## titanium aluminide (TiAl) (P4/mmm), interstitial Br (Br(i)) diffusion, in the fastest direction, along [001], under 1 bar each of HBr and H2, as if the solution stayed dilute and no compound formed
PBEsol + harmonic transition-state theory on rescaled r2SCAN geometries and vibrations results
remark: not checked against measurements; run without spin, though r2SCAN would give the crystal moments
log₁₀ of the permeability Φ (atoms m⁻¹ s⁻¹) at 100 °C: -57.5
log₁₀ of the permeability Φ (atoms m⁻¹ s⁻¹) at 400 °C: -24.1
log₁₀ of the permeability Φ (atoms m⁻¹ s⁻¹) at 800 °C: -8.5

## reaction Rh(acac)(cod)* → Rh(acac)* + cod* on Rh(111) precovered with 11.4 Al per nm², 1.57 nm² cell, acac: acetylacetonate, cod: 1,5-cyclooctadiene
rev-vdW-DF2 results
remark: this method missed its lab check on clean surfaces' barriers; the layer has a lower arrangement that the search missed; the barrier may be far too high, as the path may not begin at the reactant's lowest pose; the saddle has no imaginary mode on a rigid slab; the surface itself rearranges; the search may have missed a lower arrangement of the layer
transition-state energy relative to the gas-phase reactant: -2.91 eV

## 2H-aluminum nitride, Cr(Al) center, charge -2, spin 5/2, about C3v symmetry, nucleus: Al with 4 N at 1.82 to 1.92 Å, 3.0 Å from the atom with the most spin, mean of 3 alike
r2SCAN on HSE06 geometries results
remark: the isotropic part lacks core polarization
a_iso(²⁷Al): 2.15 MHz
²⁷Al dipolar hyperfine coupling b (A_∥ = a_iso + 2b): 0.52 MHz

## Ru (P63/mmc), ordered alloy with W on 1 of 16 Ru sites, neutral Ru15W cell of symmetry P-6m2, in tension along [0001], other stresses relaxed
r2SCAN meta-GGA results
strain energy at 14.1% tensile strain: 349.9 meV per atom
strain energy at 14.4% tensile strain: 360.5 meV per atom
strain energy at 15% tensile strain: 381.5 meV per atom

## Σ9(221)[1-10] STGB in CsCl-type NiAl with W substituted for Ni, 1.35 solute atoms per nm²
r2SCAN meta-GGA results
remark: not checked against measurements; a lower structure may exist
energy of segregation from the same kind of site in bulk NiAl to the most stable site (negative if bound): -0.79 eV

## a perfect crystal of fcc Ir, pulled normal to (112) at 0 K with the lateral lattice held and no shear, in its smallest cell, which allows no slip, tension positive
r2SCAN meta-GGA results
normal stress at 0% elongation: -0.2 GPa
normal stress at 3% elongation: 18.4 GPa
normal stress at 6% elongation: 32.1 GPa
normal stress at 9% elongation: 41.5 GPa
normal stress at 12% elongation: 47.2 GPa
normal stress at 15% elongation: 50.0 GPa

## non-crystalline In–Ga–Zn oxide with [In]:[Ga]:[Zn] = 1:1:4, Zn atom (bonded to 4 O; 3.76 Å from the defect) at an O vacancy (charge 0; the missing O was bonded to 2 In and 2 Zn; nearest metals In at 1.5 Å, Zn at 1.8 Å, Zn at 2.2 Å, Ga at 3.0 Å and In at 3.1 Å)
HSE06 on r2SCAN geometries results
remark: such values missed their lab check; a learned potential made the glass
⁶⁷Zn C_Q: 19.8 MHz

## cubic indium(III) oxide, C(O)–F(O) center, charge +1, C1 symmetry, local vibrational mode: the 3rd highest of 3, mostly of atoms other than the defect's C and F, in a phonon gap
r2SCAN meta-GGA results
remark: may lie within the host's longitudinal optical band
modal KE fraction (O neighbour, 1.58 Å from defect C): 0.63
modal KE fraction (In neighbour, 2.12 Å from defect C): 0.03